Computed values

According to HSE06 ΔSCF on r²SCAN+rVV10 geometries, a surface Hf atom (bonded to 6 O; 0.9 Å below the adsorbate-free surface's top heavy atom) beside reacted AlMe2(OiPr) (split into C4H10AlO (on Hf and O) and CH3 (on Hf)) on bare (001) surface of monoclinic HfO₂ (coverage 0.95 per nm²) (remark: its lab check passed, but had no case like this; the surface is metastable, as it has a lower form; other products may be lower; less sure for a transition metal in a compound) has a ΔEB(Hf 4f7/2) relative to the substrate line of 0.11 eV.